Al$_{2}$ScPd$_{2}$ in No. 12, on the lattice of Mg2ScPd2
functional: PBEsol
average distance from each atom to its closest neighbor: 2.705 Å
average of the 14 shortest interatomic distances from the Al site: 3.031 Å

ordered AlP$_{0.8}$Sb$_{0.2}$ in No. 160, +1% biaxial strain in the (0001) plane, other dimensions held
functional: r2SCAN
average distance from each atom to its closest neighbor: 2.402 Å
minimum first-shell coordination distance d$_{min}$ of Sb: 2.565 Å
longest Sb–X distance (X = first-shell neighbor): 2.662 Å

HfTi$_{2}$Au$_{2}$NiAl$_{3}$ in No. 38, on the lattice of HfTi2Rh2NiAl3
functional: r2SCAN
average distance from each atom to its closest neighbor: 2.539 Å
average of the 9 shortest interatomic distances from the Au site: 2.718 Å

LaBiO2Se in I4mm, on the lattice of LaBiO2Te
functional: r2SCAN
average distance from each atom to its closest neighbor: 2.532 Å
average of the 22 shortest interatomic distances from the Se site: 3.806 Å

Mg$_{2}$In$_{3}$GaO$_{8}$ in No. 166, on the lattice of Cd2In3GaO8
functional: r2SCAN
average distance from each atom to its closest neighbor: 2.091 Å
average of the 4 shortest interatomic distances from the Mg site: 2.109 Å

Y2GaAlN4 in I-4, on the lattice of In2GaAlN4
functional: PBEsol
average distance from each atom to its closest neighbor: 1.959 Å
average of the 4 shortest interatomic distances from the Y site: 2.191 Å

tetragonal SiS2 in I-42d, +1.6% biaxial strain in the (110) plane, other dimensions held
functional: r2SCAN
average distance from each atom to its closest neighbor: 2.141 Å
minimum first-shell coordination distance d$_{min}$ of S: 2.141 Å
longest S–X distance (X = first-shell neighbor): 2.142 Å

PbZn$_{4}$Te$_{5}$ in No. 44, on the lattice of HgZn4Te5
functional: r2SCAN
average distance from each atom to its closest neighbor: 2.644 Å
average of the 4 shortest interatomic distances from the Pb site: 3.061 Å

In$_{2}$SnF$_{4}$ in No. 139, on the lattice of In2PbF4
functional: rVV10
average distance from each atom to its closest neighbor: 2.503 Å
average of the 8 shortest interatomic distances from the Sn site: 2.547 Å

InAlPAs in No. 160, +3% biaxial strain in the (0001) plane, other dimensions held
functional: r2SCAN
average distance from each atom to its closest neighbor: 2.472 Å
minimum first-shell coordination distance d$_{min}$ of In: 2.586 Å
longest In–X distance (X = first-shell neighbor): 2.673 Å

Sc$_{2}$Si in No. 63, on the lattice of Y2Si
functional: r2SCAN
average distance from each atom to its closest neighbor: 2.908 Å
Sc-site bond distance averaged over the first neighbor shell: 3.281 Å

In$_{2}$GaAuO$_{6}$ in No. 2, on the lattice of ScIn2AuO6
functional: r2SCAN
average distance from each atom to its closest neighbor: 2.042 Å
average of the 6 shortest interatomic distances from the Ga site: 2.077 Å

Cr$_{6}$N in No. 162, on the lattice of Cr6O
functional: r2SCAN
average distance from each atom to its closest neighbor: 1.910 Å
average of the 6 shortest interatomic distances from the N site: 1.910 Å

Ga$_{4}$Al$_{4}$P$_{3}$As$_{5}$ in No. 8, on the lattice of In4Al4P3As5
functional: r2SCAN
average distance from each atom to its closest neighbor: 2.499 Å
average of the 4 shortest interatomic distances from the Ga site: 2.525 Å

ordered Sr$_{0.75}$Ca$_{0.25}$Br$_{2}$ in No. 139, +3% uniaxial strain along [001], other dimensions held
functional: HSE06
average distance from each atom to its closest neighbor: 3.182 Å
minimum first-shell coordination distance d$_{min}$ of Br: 3.165 Å
longest Br–X distance (X = first-shell neighbor): 3.845 Å

Mg3Y6Al2In in Immm, +3% shear strain between [010] and [001]
functional: r2SCAN
average distance from each atom to its closest neighbor: 3.148 Å
minimum first-shell coordination distance d$_{min}$ of Mg: 3.142 Å
longest Mg–X distance (X = first-shell neighbor): 3.278 Å